amorphous Al2O3 with 7.2 F per nm², top Al atom (originally bonded to 2 O and 2 F) carrying 2 C2H5 (the surface has 2 F fewer), 1.11 nm² cell by r²SCAN+rVV10 (remark: a state may be metastable; one patch of a glass that a learned potential made; the surface is metastable, as it has a lower form) => Al Bader charge 2.45 e, sum of the Bader charges of the ligands -1.53 e, Δz of the Al atom (positive outward) 0.67 Å, shortest bond distance from the Al atom to the surface 1.85 Å, remaining surface coordination of the Al atom, ligands excluded 2
α-AlF3(01-12), 5c site, top Al atom (originally bonded to 5 F) carrying 2 I (the surface has 2 F fewer), A = 1.92 nm² per surface cell by r²SCAN+rVV10 (remark: a state may be metastable) => Al Bader charge 2.57 e, sum of the Bader charges of the ligands -1.36 e, Δz of the Al atom (positive outward) 0.19 Å, shortest bond distance from the Al atom to the surface 1.74 Å, remaining surface coordination of the Al atom, ligands excluded 4